decomposition of surface-bound MoCl5 to surface-bound MoCl4 and Cl on Mo(321) with 10.8 coadsorbed H atoms per nm², 1.11 nm² cell by harmonic transition-state theory on rev-vdW-DF2 (remark: this method missed its lab check on clean surfaces' barriers; it may split as it lands; the saddle has no imaginary mode on a rigid slab; the layer rearranges into a higher form than its reference, and a lower one may exist; may be too fast, as any rise to the separated fragments isn't counted; further bonds break past the saddle) -> decadic logarithm of the forward rate coefficient in s⁻¹ at 200 °C 10.0, decadic logarithm of the forward rate coefficient in s⁻¹ at 300 °C 10.5, decadic logarithm of the forward rate coefficient in s⁻¹ at 400 °C 10.8
reaction Ru(CH2CHCHCH2)(PhEt)* → Ru(cyclo[C(CH2CH2)CHCHCHCHCH])(CH2CHCHCH2)* + H* on Ru(10-15) precovered with 5.9 NH per nm², 1.69 nm² cell, PhEt: ethylbenzene by harmonic transition-state theory on optB88-vdW//rev-vdW-DF2 (remark: the same calculation in rev-vdW-DF2 missed its lab check on clean surfaces' barriers; the layer rearranges into a higher form than its reference, and a lower one may exist; the barrier may be far too high, as the path may not begin at the reactant's lowest pose; the search may have missed a lower arrangement of the layer; may be too fast, as any rise to the separated fragments isn't counted) -> decadic logarithm of the forward rate coefficient in s⁻¹ at 200 °C 1.8, decadic logarithm of the forward rate coefficient in s⁻¹ at 300 °C 3.6, decadic logarithm of the forward rate coefficient in s⁻¹ at 400 °C 4.9
SiH4(ad) → SiH3(ad) + H(ad) on Co/Si-terminated CoSi(100) precovered with CH2CHCH2 at 3.4 × 10¹⁴ cm⁻², 1.17 nm² cell by harmonic transition-state theory on RPBE//rev-vdW-DF2 (remark: the layer rearranges into a higher form than its reference, and a lower one may exist; it may split as it lands; the reactant is unbound in this method, so this means little) -> decadic logarithm of the forward rate coefficient in s⁻¹ at 200 °C 12.2, decadic logarithm of the forward rate coefficient in s⁻¹ at 300 °C 12.4, decadic logarithm of the forward rate coefficient in s⁻¹ at 400 °C 12.5
dissociation of adsorbed CH3CH2I into adsorbed C2H5 and I on Rh(111) at an EtCp precoverage of 1.9 nm⁻², 1.57 nm² cell by harmonic transition-state theory on RPBE//rev-vdW-DF2 -> decadic logarithm of the forward rate coefficient in s⁻¹ at 200 °C 9.7, decadic logarithm of the forward rate coefficient in s⁻¹ at 300 °C 10.4, decadic logarithm of the forward rate coefficient in s⁻¹ at 400 °C 10.8, log10(k_rev/s⁻¹) at 300 °C, per site at unit coverages -0.1